Simulation summary

wurtzite GaN with 8.33% Zn and 8.33% Hf on the cation sublattice, (0001) thin film, in-plane biaxial strain -2%, one Ga$_{40}$Zn$_{4}$Hf$_{4}$N$_{48}$ quasirandom supercell, homogeneous ferroelectric switching along the path through the planar h-BN-like configuration by HSE06 on r2SCAN+rVV10 geometries (remark: not checked against measurements) => switching barrier 555.1 meV per formula unit
glassy Nb$_{2}$O$_{5}$, reaction Nb-O + HF → Nb-F + H-O of one molecule with one Nb-O bond, single typical site: bond length 1.9 Å, Nb under attack with 6 O neighbors, departing O with 3 Nb neighbors and angles to the bond of 106° and 131° by PBE0-D3(BJ) on r2SCAN+rVV10 geometries (remark: not checked against measurements; a learned potential made the glass; other bonds change too; the search is unsure in glasses with a metal) => energy of the molecule beside the bond before it reacts (relative to the free gas and the empty glass) -0.26 eV
bare Ni(111), ordered monolayer of the thiol C10H5F17S (R-SH → RS* + ½ H2, R = 1H,1H,2H,2H-perfluorodecyl), 2.4 molecules per nm², 1 per cell by BEEF-vdW on rev-vdW-DF2 geometries (remark: this kind of calculation missed its lab check; such changes were mostly too negative) => change in work function on coating -0.18 eV
atomic I adsorbed on Rh(111) precovered with 3.0 PF3 per nm², 1.01 nm² cell by rev-vdW-DF2 => shortest bond from adsorbate I to surface Rh 2.64 Å
threefold-coordinated Ge with a dangling bond, bonded to two Ge and one Si, near the interface of SiO$_{2}$ on strain-relaxed Si$_{0.25}$Ge$_{0.75}$(001), 0.5 Å into the Si0.25Ge0.75 from interface 2, total charge 0, reaction: Ge• + H2O → Ge-OH + H by r²SCAN (remark: one path at one site in one model; the released atom ends up bonded, not free; an end point may not be fully relaxed; more than one step, with one saddle converged; the path dips below its end; not checked against measurements) => reverse barrier 0.27 eV
W substituting for Sc at the Σ3 (112)[1-10] symmetric tilt grain boundary in L12 Al3Sc, one solute atom per 1.64 nm² by GGA-PBEsol (remark: not checked against measurements; the cut leaves faces that lie above the crystal's plain ones) => Rice-Wang change in the work of separation per solute atom (negative if embrittling) (solute at its most stable site on either fracture surface) -0.29 eV
gas-phase dissociation of the loosely bound HfCl$_{2}$(NH$_{3}$)⁻ complex into HfCl(NH$_{3}$)⁻ and Cl by ωB97M-V//ωB97X-D3(BJ) (remark: not checked against measurements; a ground state's spin is unsure) => dissociation energy at 0 K 5.54 eV
amorphous InGaZnO4, In atom (with a share of the trapped electrons; neighbours O at 2.14, 2.18 and 2.33 Å; nearest metal Zn at 2.70 Å; 1.86 Å from the defect) at an O vacancy holding one H (charge -1; as H on metal; the missing O was bonded to 1 In, 1 Ga and 1 Zn; nearest metals Zn at 1.7 Å, In at 1.9 Å, Ga at 2.3 Å, Ga at 2.6 Å and Ga at 3.1 Å) by LAK on r2SCAN geometries (remark: such values missed their lab check, which had only other elements; a learned potential made the glass; it may ionize in a larger cell; metals trap two of the electrons, and in HSE06 such forms are almost never as stable as charge +1) => quadrupole coupling C_Q of ¹¹⁵In -361 MHz, field-gradient asymmetry η 0.67
substitutional Sn on the Al site at the Σ3 (111)[1$\bar{1}$0] symmetric tilt grain boundary of CsCl-type NiAl, solute coverage of one atom per 0.57 nm² by r²SCAN (remark: not checked against measurements; the fracture surfaces are metastable) => Rice-Wang change in the work of separation per solute atom (negative if embrittling) (solute at its most stable site on either fracture surface) -1.28 eV, change in the work of separation per area (solute at its most stable site on either fracture surface) -0.36 J/m², free-surface segregation energy from a substitutional site in bulk NiAl (negative if bound) (solute at its most stable site on either fracture surface) -2.18 eV
shorted Hf$_{0.5}$Zr$_{0.5}$O$_{2}$-based FeCAP (Pca21 phase, (111) orientation) with Rh(111) electrodes, 6 cation planes thick, ordered alloy, fcc Rh strained to fit the film, abrupt single-domain model, polarization counted from cubic fluorite, with 1/2 O added and 1/2 H added for each outermost cation at its top interface, polarized away from the top interface by r2SCAN+rVV10 (remark: not checked against measurements) => out-of-plane zero-field polarization of the structure in the film's middle (counted from cubic fluorite) 30.6 μC/cm², electric displacement field in the film's middle 30.4 μC/cm², out-of-plane strain in the film's middle (relative to the bulk at the same in-plane lattice) 0.0 %, mean out-of-plane polar cation-anion offset in the bulk 0.17 Å
low quartz (silica), $\mathrm{Zr_{Si}}$–$\mathrm{F_{i}}$ pair, charge 0, spin 1/2, about C1 symmetry, nucleus: Si with 4 O at 1.61 Å, 3.32 Å from the atom with the most spin by r2SCAN on HSE06 geometries => net spin on the atom (in its Voronoi cell) -0.001 electrons
glassy MgSiO$_{3}$, one Ne atom, at one cell's bottleneck, in a ring of 3 Mg, 3 Si and 6 O atoms, centred 1.6 Å from the nearest atom of the undisturbed glass, closest contact Ne to Mg 2.13 Å by r2SCAN on r2SCAN+rVV10 geometries (remark: not checked against measurements; a learned potential made the glass) => barrier to permeation (highest point of the easiest path through the glass, relative to the free gas) 2.03 eV, barrier to diffusion (highest point of the easiest path through the glass, relative to the lowest site) 2.04 eV
gaseous CuCl(C2H4), name: chloro(ethylene)copper by CCSD(T)//ωB97X-D3(BJ) (remark: not checked against measurements; this method's vertical and adiabatic electronic energies are in an impossible order, so at least one is poor) => vertical ionization energy 9.76 eV, adiabatic ionization energy 9.96 eV
hydroxylated monoclinic ZrO2(001), with 7.5 bridging OH per nm², after adsorbing 7.5 HCl per nm², reaction HCl(g) → HCl(surface, split or whole), 1.07 nm² cell by r2SCAN+rVV10 (remark: not checked against measurements; a rebuilt layer, which a real surface needn't reach) => mean reaction energy (from zero up to this coverage) -1.04 eV, mean reaction energy (from 5.6 per nm² up to this coverage) -0.54 eV
clean Ge(001)-2×1, reaction H2O(g) → OH* + H* (dissociative adsorption; OH goes to the Sn atom and H to the Ge atom) at neighbouring atoms of two dimers in one row (bare Ge and bare Sn), 2.56 nm² cell by r2SCAN+rVV10 => zero-point correction to the activation barrier (from the adsorbed state) -0.17 eV, zero-point correction to the transition-state energy (relative to the separated reactants) -0.08 eV, zero-point correction to the adsorption energy before reaction 0.09 eV, zero-point correction to the reaction energy (from the separated reactants to the product) -0.03 eV
β-gallium oxide, point defect $\mathrm{C_{i}}$, direction-averaged, q = +4, n$_{def}$ = 1e20 cm⁻³, carrier-phonon scattering not included by PBEsol (partly with r2SCAN force constants) + T-matrix and Boltzmann transport (remark: the same calculation in r2SCAN missed its lab check on dopants that give free carriers; the defect's scattering is probably a little low; probably a little high, from the phonon mesh; rough, as a distortion around the defect is nearly unstable) => reduction of the lattice thermal conductivity at 300 K 48 %, added thermal resistivity at 300 K 56 m K/kW
Ir (Fm-3m), randomly placed Ag atoms on Ir sites, 5.8 per 100 lattice sites, atoms at rest, averaged over directions by r2SCAN + Kubo-Greenwood on PBEsol geometries => residual resistivity 19.6 μΩ cm, residual resistivity per defect concentration 3.4 μΩ cm per % of sites
SiH$_{2}$Cl$_{2}$ on the InP(100) 2×2 reconstruction, P-dimer terminated, one H per dimer, coverage 0.72 per nm², reacted: split into SiH2Cl (on P) and Cl (on In), 1 Si-Cl bond opened by RPBE-D3//r2SCAN+rVV10 (remark: not checked against measurements; other products may be lower) => reactive adsorption energy from the gas (negative if exothermic) -0.58 eV
polar orthorhombic (Pca21) HfO2 with N on 3.12% of the anion sites and H on 3.12% of the anion sites, stress-free, Hf32O60N2H2 cell, single domain, axis 1 the long one and 3 along the polarization as counted from fluorite by r²SCAN (remark: not checked against measurements) => elastic constant C11 390 GPa, elastic constant C22 411 GPa, elastic constant C33 416 GPa, elastic constant C23 135 GPa, elastic constant C13 114 GPa, elastic constant C12 147 GPa
Ta segregated to the coincidence interface between Cu(111) and C-terminated 3C-SiC($\bar{1}$$\bar{1}$$\bar{1}$), one impurity atom per 0.72 nm², near-coincidence match of 13:9 surface cells, in-plane rotation 13.9°, misfit accommodated by straining SiC -1.4% and -1.4% by r²SCAN (remark: not checked against measurements; an idealized interface, with no sites tried inside the SiC; includes a transfer of charge that parted faces wouldn't have) => free-surface segregation energy from a substitutional site in bulk Cu (negative if bound) (solute on the SiC fracture surface) -2.42 eV
a-In–Ga–Zn–O with cation ratio In:Ga:Zn = 1:1:4, Zn atom (bonded to 5 O; 3.77 Å from the defect) at an O vacancy with one H 3.4 Å away (charge -1; as H on metal; the missing O was bonded to 1 Ga and 2 Zn; the metals nearest to the vacant site are Zn at 1.6 Å, Zn at 1.7 Å, Zn at 2.1 Å, Zn at 2.2 Å and Zn at 3.3 Å) by LAK on r2SCAN geometries (remark: such values missed their lab check; a learned potential made the glass; it may ionize in a larger cell; metals trap two of the electrons, and in HSE06 such forms are almost never as stable as charge +1; includes a lasting rearrangement of the glass) => quadrupole coupling C_Q of ⁶⁷Zn 19.6 MHz
ruthenium on W sites in the tetragonal WSi$_{2}$(110) / N-terminated TiN(111) coincidence interface, most stable site, solute coverage 1 atom per 0.71 nm², 4:9 coincidence cell, 0.2° rotation, TiN strained 1.2% and 0.4% by r²SCAN (remark: an idealized interface, with no sites tried inside the TiN) => shortest Ru-Si distance from the solute 2.31 Å, shortest Ru-W distance from the solute 3.03 Å, Bader charge of the Ru solute -1.07 e, Hirshfeld magnetic moment of the Ru solute 0.00 μB, Voronoi volume of the Ru solute 13.0 Å³
clean β-Mo$_{2}$N(001) slab, ordered monolayer of the carboxylic acid C5H10O2 (R-COOH → RCOO* + ½ H2, R = butyl), grafting density 5.54 molecules/nm², 1 per simulation cell by rev-vdW-DF2 (remark: not checked against measurements; r2SCAN+rVV10's magnetism here may be an artefact) => work function of the uncoated surface 4.14 eV
theta-alumina, $\mathrm{Mg_{Al}}$–$\mathrm{H_{i}}$ pair, charge -1, spin 1/2, on the Al site with 6 O at a mean 1.93 Å, about C1 symmetry, nucleus: H with 1 O at 1.43 Å, part of the defect and with the most spin by r2SCAN on HSE06 geometries (remark: this charge is never the stable one) => isotropic ¹H hyperfine coupling a 809 MHz, axial ¹H hyperfine coupling b (A∥ = a + 2b) 12.5 MHz, net spin on the atom (in its Voronoi cell) 0.496 electrons